DFT results

ZnTe (F-43m), 300 K, relaxation-time approximation / PBEsol (partly with r2SCAN force constants) + Boltzmann transport (3- and 4-phonon and isotope scattering) / phonon MFP at 10% thermal conductivity accumulation: 26 nm / phonon MFP at 50% thermal conductivity accumulation: 570 nm / phonon MFP at 90% thermal conductivity accumulation: 3000 nm
zinc-blende aluminum phosphide (F-43m), at 300 K within the relaxation time approximation / r2SCAN + Boltzmann transport (3- and 4-phonon and isotope scattering) / phonon MFP at 10% thermal conductivity accumulation: 47 nm / phonon MFP at 50% thermal conductivity accumulation: 190 nm / phonon MFP at 90% thermal conductivity accumulation: 2000 nm
alpha-aluminum oxide (R-3c), at 300 K within the relaxation time approximation / r2SCAN + Boltzmann transport (3- and 4-phonon and isotope scattering) / phonon MFP at 10% thermal conductivity accumulation: 6.5 nm / phonon MFP at 50% thermal conductivity accumulation: 54 nm / phonon MFP at 90% thermal conductivity accumulation: 660 nm